First-principles data

CdSn2As2 (R-3m) was studied in r²SCAN+rVV10, where its Ep,mid/Ep,max of the three principal plasma energies equals 1, its solar absorptance αs (flat surface) equals 38 %, its visible light transmittance of a film 10 nm thick equals 10 %, its plasmonic FOM (−Re ε/Im ε) at 633 nm equals 0.00, its reflectance at 633 nm equals 62 % and its ΔR between polarizations at 633 nm equals 3 points.

Mn3Pt5 (No. 65) was studied in r²SCAN, where its Ep,mid/Ep,max of the three principal plasma energies equals 0.95, its solar absorptance αs (flat surface) equals 39 %, its visible light transmittance of a film 10 nm thick equals 12 %, its plasmonic FOM (−Re ε/Im ε) at 633 nm equals 0.00, its reflectance at 633 nm equals 57 % and its ΔR between polarizations at 633 nm equals 2 points.

ThMnAl (No. 74) was studied in r²SCAN, where its Ep,mid/Ep,max of the three principal plasma energies equals 0.94, its solar absorptance αs (flat surface) equals 34 %, its visible light transmittance of a film 200 nm thick equals 0.00 %, its plasmonic FOM (−Re ε/Im ε) at 555 nm equals 0.29, its reflectance at 555 nm equals 63 % and its ΔR between polarizations at 555 nm equals 4 points.

La11Ru4Cd9 (Cmmm) was studied in r²SCAN, where its Ep,mid/Ep,max of the three principal plasma energies equals 0.73, its solar absorptance αs (flat surface) equals 40 %, its visible light transmittance of a film 10 nm thick equals 25 %, its plasmonic FOM (−Re ε/Im ε) at 633 nm equals 0.19, its reflectance at 633 nm equals 58 % and its ΔR between polarizations at 633 nm equals 5 points.

Ti2S (No. 58) was studied in r²SCAN, where its Ep,mid/Ep,max of the three principal plasma energies equals 0.75, its solar absorptance αs (flat surface) equals 43 %, its visible light transmittance of a film 10 nm thick equals 22 %, its plasmonic FOM (−Re ε/Im ε) at 633 nm equals 0.01, its reflectance at 633 nm equals 56 % and its ΔR between polarizations at 633 nm equals 4 points.

Within r²SCAN, Bi2O2(BO3) (No. 36) is found to have an Ep,mid/Ep,max of the three principal plasma energies of 0.67, a solar absorptance αs (flat surface) of 77 %, a visible light transmittance of a film 10 nm thick of 82 %, a plasmonic FOM (−Re ε/Im ε) at 633 nm of 0.00, a reflectance at 633 nm of 11 % and a ΔR between polarizations at 633 nm of 6 points.

MnPd2 (No. 62) was studied in r²SCAN, where its Ep,mid/Ep,max of the three principal plasma energies equals 0.78, its solar absorptance αs (flat surface) equals 38 %, its visible light transmittance of a film 10 nm thick equals 19 %, its plasmonic FOM (−Re ε/Im ε) at 300 nm equals 0.653, its reflectance at 300 nm equals 57 % and its ΔR between polarizations at 300 nm equals 6 points.

Within r²SCAN, CaCu2 (No. 227) is found to have an Ep,mid/Ep,max of the three principal plasma energies of 1, a solar absorptance αs (flat surface) of 25 %, a visible light transmittance of a film 10 nm thick of 48 %, a plasmonic FOM (−Re ε/Im ε) at 633 nm of 1.34, a reflectance at 633 nm of 71 % and a ΔR between polarizations at 633 nm of 0 points.

Within r²SCAN, Ti3BiTe (No. 11) is found to have an Ep,mid/Ep,max of the three principal plasma energies of 0.95, a solar absorptance αs (flat surface) of 50 %, a visible light transmittance of a film 10 nm thick of 31 %, a plasmonic FOM (−Re ε/Im ε) at 633 nm of 0.00, a reflectance at 633 nm of 48 % and a ΔR between polarizations at 633 nm of 6 points.

Within r²SCAN, CaNiGe2 (No. 63) is found to have an Ep,mid/Ep,max of the three principal plasma energies of 0.90, a solar absorptance αs (flat surface) of 45 %, a visible light transmittance of a film 200 nm thick of 0.00 %, a plasmonic FOM (−Re ε/Im ε) at 555 nm of 0.00, a reflectance at 555 nm of 40 % and a ΔR between polarizations at 555 nm of 4 points.

Within r²SCAN, Y3Te3S (I4132) is found to have an Ep,mid/Ep,max of the three principal plasma energies of 1, a solar absorptance αs (flat surface) of 71 %, a visible light transmittance of a film 10 nm thick of 55 %, a plasmonic FOM (−Re ε/Im ε) at 633 nm of 0.00, a reflectance at 633 nm of 30 % and a ΔR between polarizations at 633 nm of 0 points.

Ti2CN (No. 74) was studied in r²SCAN, where its Ep,mid/Ep,max of the three principal plasma energies equals 0.98, its solar absorptance αs (flat surface) equals 46 %, its visible light transmittance of a film 10 nm thick equals 51 %, its plasmonic FOM (−Re ε/Im ε) at 633 nm equals 0.00, its reflectance at 633 nm equals 28 % and its ΔR between polarizations at 633 nm equals 2 points.